DFT results

| Compound | Space group | Method | Net magnetic moment [μB per atom] |
|---|---|---|---|
| monoclinic K2TlUTe4 | P2/m | r2SCAN+rVV10 | 0.00 |
| cubic Fe2TaIn | Fm-3m | DFT-r2SCAN | 0.00 |
| CuCl2·2H2O | Pmna | r2SCAN+rVV10 | 0.00 |
| monoclinic LaCoZn | C2/m | DFT-r2SCAN | 0.00 |
| tetragonal CoNi2Pt4Cu | P4mm | DFT-r2SCAN | 0.66 |
| monoclinic RbAcVS4 | P2_1/m | r2SCAN+rVV10 | 0.00 |
| rhombohedral NaCeBe2H8 | R-3 | DFT-r2SCAN | 0.08 |
| orthorhombic PbIn2PuO8 | Cmmm | DFT-r2SCAN | 0.00 |
| tetragonal TiRh2Al3 | P4/mmm | DFT-r2SCAN | 0.00 |
| monoclinic Hf3Fe5P4 | Pm | DFT-r2SCAN | 0.00 |
| tetragonal V2Rh2Pd | P4/mbm | DFT-r2SCAN | 0.00 |
| rhombohedral Cs3Y3PuSe8 | R-3m | r2SCAN+rVV10 | 0.00 |
| monoclinic Cs3InPu2Br9 | C2/m | r2SCAN+rVV10 | 0.73 |
| Tl2LaCeSe4 | P2/m | r2SCAN+rVV10 | 0.12 |
| monoclinic BiCo2BP2O10 | P2_1/m | r2SCAN+U | 0.00 |
| tetragonal Cr3Ir5 | I4/mmm | DFT-r2SCAN | 0.00 |
| orthorhombic Sc8FeBi2 | Immm | DFT-r2SCAN | 0.00 |
| monoclinic Mn3Cr2O8 | C2/m | r2SCAN+U | 0.00 |
| triclinic K2AgCr2O8·2H2O | P-1 | DFT-r2SCAN | 0.00 |
| Sr5Zn2Ga | I4/mcm | DFT-r2SCAN | 0.04 |
| orthorhombic RbGdHgSe3 | Cmcm | r2SCAN+rVV10 | 0.00 |
| Ti2Mn3Si | P63/mmc | DFT-r2SCAN | 0.20 |
| Mg3FeSi2O8 | Pmc21 | r2SCAN+U | 0.00 |
| tetragonal CrAuAl2 | P4/mmm | DFT-r2SCAN | 0.00 |